| Formula | Space group | Method | Result |
|---|---|---|---|
| Al6PdY2Si4 | R-3m | r²SCAN | electric field gradient (EFG) Vzz at yttrium nuclei 0.25 ×10²¹ V/m²; quadrupole asymmetry parameter for yttrium 0.00 |
| LaMg9Pd2 | I41/amd | r²SCAN | electric field gradient (EFG) Vzz at lanthanum nuclei -3.04 ×10²¹ V/m²; quadrupole asymmetry parameter for lanthanum 0.00; La quadrupolar coupling constant CQ (absolute value) 15.1 MHz; frequency of the uppermost La NQR line 3.24 MHz; electric field gradient (EFG) Vzz at palladium nuclei -2.12 ×10²¹ V/m²; quadrupole asymmetry parameter for palladium 0.11 |
| ZnNiCo2C | P4/mmm | r²SCAN | electric field gradient (EFG) Vzz at cobalt nuclei -6.09 ×10²¹ V/m²; quadrupole asymmetry parameter for cobalt 0.17; Co quadrupolar coupling constant CQ (absolute value) 61.8 MHz; frequency of the uppermost Co NQR line 13.2 MHz; electric field gradient (EFG) Vzz at nickel nuclei 1.63 ×10²¹ V/m²; quadrupole asymmetry parameter for nickel 0.00 |
| Zr3Mn2Al6 | Pmmn | r²SCAN | electric field gradient (EFG) Vzz at manganese nuclei 4.24 ×10²¹ V/m²; quadrupole asymmetry parameter for manganese 0.17; Mn quadrupolar coupling constant CQ (absolute value) 33.8 MHz; frequency of the uppermost Mn NQR line 10.1 MHz |
| CuB2F8 | C2/m | r2SCAN+U+rVV10 | electric field gradient (EFG) Vzz at copper nuclei 27.3 ×10²¹ V/m²; quadrupole asymmetry parameter for copper 0.43; Cu quadrupolar coupling constant CQ (absolute value) 145 MHz; frequency of the uppermost Cu NQR line 74.6 MHz; electric field gradient (EFG) Vzz at boron nuclei -0.89 ×10²¹ V/m²; quadrupole asymmetry parameter for boron 0.74 |
| C9H13N3O | P-1 | r2SCAN+rVV10 | electric field gradient (EFG) Vzz at oxygen nuclei -13.4 ×10²¹ V/m²; quadrupole asymmetry parameter for oxygen 0.55; O quadrupolar coupling constant CQ (absolute value) 8.26 MHz; frequency of the uppermost O NQR line 2.36 MHz |
| GaSc6Te5 | C2/m | r2SCAN+rVV10 | electric field gradient (EFG) Vzz at gallium nuclei -0.38 ×10²¹ V/m²; quadrupole asymmetry parameter for gallium 0.04; Ga quadrupolar coupling constant CQ (absolute value) 1.58 MHz; frequency of the uppermost Ga NQR line 0.789 MHz |
| Al4GaCo2Zr | I4/mmm | r²SCAN | electric field gradient (EFG) Vzz at zirconium nuclei 1.22 ×10²¹ V/m²; quadrupole asymmetry parameter for zirconium 0.00; Zr quadrupolar coupling constant CQ (absolute value) 5.20 MHz; frequency of the uppermost Zr NQR line 1.56 MHz; electric field gradient (EFG) Vzz at cobalt nuclei -2.94 ×10²¹ V/m²; quadrupole asymmetry parameter for cobalt 0.00 |
| Sn2Sr3N2 | I4/mmm | r²SCAN | electric field gradient (EFG) Vzz at tin nuclei -18.5 ×10²¹ V/m²; quadrupole asymmetry parameter for tin 0.00; electric field gradient (EFG) Vzz at nitrogen nuclei 4.45 ×10²¹ V/m²; quadrupole asymmetry parameter for nitrogen 0.00; N quadrupolar coupling constant CQ (absolute value) 2.20 MHz; frequency of the uppermost N NQR line 1.65 MHz |
| CsCd13 | Fm-3c | r²SCAN | electric field gradient (EFG) Vzz at cesium nuclei 0.00 ×10²¹ V/m² |
| CsPdP2O7 | C2 | r²SCAN | electric field gradient (EFG) Vzz at cesium nuclei -4.27 ×10²¹ V/m²; quadrupole asymmetry parameter for cesium 0.38; Cs quadrupolar coupling constant CQ (absolute value) 0.354 MHz; frequency of the uppermost Cs NQR line 0.075 MHz; electric field gradient (EFG) Vzz at phosphorus nuclei 5.26 ×10²¹ V/m²; quadrupole asymmetry parameter for phosphorus 0.45 |
| C7H7NO5S | P-1 | r2SCAN+rVV10 | electric field gradient (EFG) Vzz at nitrogen nuclei -2.46 ×10²¹ V/m²; quadrupole asymmetry parameter for nitrogen 0.04; N quadrupolar coupling constant CQ (absolute value) 1.21 MHz; frequency of the uppermost N NQR line 0.922 MHz; electric field gradient (EFG) Vzz at sulfur nuclei 8.92 ×10²¹ V/m²; quadrupole asymmetry parameter for sulfur 0.22 |
| Al2Pd2La | I4/mmm | r²SCAN | electric field gradient (EFG) Vzz at lanthanum nuclei 8.36 ×10²¹ V/m²; quadrupole asymmetry parameter for lanthanum 0.00; La quadrupolar coupling constant CQ (absolute value) 41.6 MHz; frequency of the uppermost La NQR line 8.92 MHz; electric field gradient (EFG) Vzz at palladium nuclei -2.38 ×10²¹ V/m²; quadrupole asymmetry parameter for palladium 0.00 |
| ZrPoS | P3m1 | r2SCAN+rVV10 | electric field gradient (EFG) Vzz at sulfur nuclei 0.48 ×10²¹ V/m²; quadrupole asymmetry parameter for sulfur 0.00; S quadrupolar coupling constant CQ (absolute value) 0.800 MHz; frequency of the uppermost S NQR line 0.400 MHz |
| Al2AgMgSc4 | R-3m | r²SCAN | electric field gradient (EFG) Vzz at magnesium nuclei -0.32 ×10²¹ V/m²; quadrupole asymmetry parameter for magnesium 0.00; Mg quadrupolar coupling constant CQ (absolute value) 1.56 MHz; frequency of the uppermost Mg NQR line 0.467 MHz; electric field gradient (EFG) Vzz at silver nuclei 2.14 ×10²¹ V/m²; quadrupole asymmetry parameter for silver 0.00 |
| AlLiK2H6 | R-3m | r²SCAN | electric field gradient (EFG) Vzz at lithium nuclei 0.021 ×10²¹ V/m²; quadrupole asymmetry parameter for lithium 0.00; Li quadrupolar coupling constant CQ (absolute value) 0.020 MHz; frequency of the uppermost Li NQR line 0.010 MHz |
| AgAc2RbS4 | Cmcm | r2SCAN+rVV10 | electric field gradient (EFG) Vzz at actinium nuclei 6.66 ×10²¹ V/m²; quadrupole asymmetry parameter for actinium 0.22 |
| Ca3GeN | Pm-3m | r²SCAN | electric field gradient (EFG) Vzz at calcium nuclei -9.25 ×10²¹ V/m²; quadrupole asymmetry parameter for calcium 0.00; Ca quadrupolar coupling constant CQ (absolute value) 9.12 MHz; frequency of the uppermost Ca NQR line 1.95 MHz; electric field gradient (EFG) Vzz at germanium nuclei 0.00 ×10²¹ V/m²; electric field gradient (EFG) Vzz at nitrogen nuclei 0.00 ×10²¹ V/m² |
| CuCo3Sb12 | R-3 | r²SCAN | electric field gradient (EFG) Vzz at cobalt nuclei -2.12 ×10²¹ V/m²; quadrupole asymmetry parameter for cobalt 0.68; Co quadrupolar coupling constant CQ (absolute value) 21.6 MHz; frequency of the uppermost Co NQR line 4.39 MHz; electric field gradient (EFG) Vzz at copper nuclei -0.56 ×10²¹ V/m²; quadrupole asymmetry parameter for copper 0.00 |
| TiV5 | C2/m | r²SCAN | electric field gradient (EFG) Vzz at titanium nuclei -2.02 ×10²¹ V/m²; quadrupole asymmetry parameter for titanium 0.45; Ti quadrupolar coupling constant CQ (absolute value) 12.1 MHz; frequency of the uppermost Ti NQR line 2.54 MHz |
| UVN2 | Pnma | r²SCAN | electric field gradient (EFG) Vzz at vanadium nuclei -1.85 ×10²¹ V/m²; quadrupole asymmetry parameter for vanadium 0.59; V quadrupolar coupling constant CQ (absolute value) 2.33 MHz; frequency of the uppermost V NQR line 0.481 MHz |
| Ti4NiSi | P4/mcc | r²SCAN | electric field gradient (EFG) Vzz at titanium nuclei 1.26 ×10²¹ V/m²; quadrupole asymmetry parameter for titanium 0.48; Ti quadrupolar coupling constant CQ (absolute value) 7.53 MHz; frequency of the uppermost Ti NQR line 1.58 MHz; electric field gradient (EFG) Vzz at nickel nuclei -0.99 ×10²¹ V/m²; quadrupole asymmetry parameter for nickel 0.00 |
| C24H24Cl6Cu2N4O8 | P-1 | r2SCAN+rVV10 | electric field gradient (EFG) Vzz at copper nuclei -17.6 ×10²¹ V/m²; quadrupole asymmetry parameter for copper 0.03; Cu quadrupolar coupling constant CQ (absolute value) 93.5 MHz; frequency of the uppermost Cu NQR line 46.8 MHz |
| SnAu2La5 | I4/mcm | r²SCAN | electric field gradient (EFG) Vzz at tin nuclei -5.94 ×10²¹ V/m²; quadrupole asymmetry parameter for tin 0.00 |
| Y3Mn2C6 | P63/m | r²SCAN | electric field gradient (EFG) Vzz at yttrium nuclei 0.76 ×10²¹ V/m²; quadrupole asymmetry parameter for yttrium 0.00 |
| Nb2Pd9Sb | P4/mmm | r²SCAN | electric field gradient (EFG) Vzz at niobium nuclei 0.21 ×10²¹ V/m²; quadrupole asymmetry parameter for niobium 0.00; Nb quadrupolar coupling constant CQ (absolute value) 1.60 MHz; frequency of the uppermost Nb NQR line 0.266 MHz; electric field gradient (EFG) Vzz at antimony nuclei -1.23 ×10²¹ V/m²; quadrupole asymmetry parameter for antimony 0.00 |
| Pb2AgNaBr6 | R3 | r2SCAN+rVV10 | electric field gradient (EFG) Vzz at sodium nuclei 0.109 ×10²¹ V/m²; quadrupole asymmetry parameter for sodium 0.00; Na quadrupolar coupling constant CQ (absolute value) 0.274 MHz; frequency of the uppermost Na NQR line 0.137 MHz; electric field gradient (EFG) Vzz at silver nuclei 0.72 ×10²¹ V/m²; quadrupole asymmetry parameter for silver 0.00 |
| Sc5Ni2Ge | I4/mcm | r²SCAN | electric field gradient (EFG) Vzz at nickel nuclei -3.92 ×10²¹ V/m²; quadrupole asymmetry parameter for nickel 0.92; Ni quadrupolar coupling constant CQ (absolute value) 15.4 MHz; frequency of the uppermost Ni NQR line 8.70 MHz; electric field gradient (EFG) Vzz at germanium nuclei -0.61 ×10²¹ V/m²; quadrupole asymmetry parameter for germanium 0.00 |
| GaCoLa5 | C2/c | r²SCAN | electric field gradient (EFG) Vzz at cobalt nuclei 12.8 ×10²¹ V/m²; quadrupole asymmetry parameter for cobalt 0.16; Co quadrupolar coupling constant CQ (absolute value) 130 MHz; frequency of the uppermost Co NQR line 27.7 MHz; electric field gradient (EFG) Vzz at gallium nuclei 3.77 ×10²¹ V/m²; quadrupole asymmetry parameter for gallium 0.27 |
| ScLaGe | P4/nmm | r²SCAN | electric field gradient (EFG) Vzz at lanthanum nuclei 2.24 ×10²¹ V/m²; quadrupole asymmetry parameter for lanthanum 0.00; La quadrupolar coupling constant CQ (absolute value) 11.2 MHz; frequency of the uppermost La NQR line 2.39 MHz; electric field gradient (EFG) Vzz at scandium nuclei -0.38 ×10²¹ V/m²; quadrupole asymmetry parameter for scandium 0.00 |
| Ag7In2Ga2 | C2/m | r²SCAN | electric field gradient (EFG) Vzz at indium nuclei 10.8 ×10²¹ V/m²; quadrupole asymmetry parameter for indium 0.35; In quadrupolar coupling constant CQ (absolute value) 201 MHz; frequency of the uppermost In NQR line 33.1 MHz; electric field gradient (EFG) Vzz at gallium nuclei -4.97 ×10²¹ V/m²; quadrupole asymmetry parameter for gallium 0.22 |
| BaCs2P4O12 | I-4 | r²SCAN | electric field gradient (EFG) Vzz at cesium nuclei -6.60 ×10²¹ V/m²; quadrupole asymmetry parameter for cesium 0.33; Cs quadrupolar coupling constant CQ (absolute value) 0.547 MHz; frequency of the uppermost Cs NQR line 0.116 MHz; electric field gradient (EFG) Vzz at barium nuclei -5.80 ×10²¹ V/m²; quadrupole asymmetry parameter for barium 0.00 |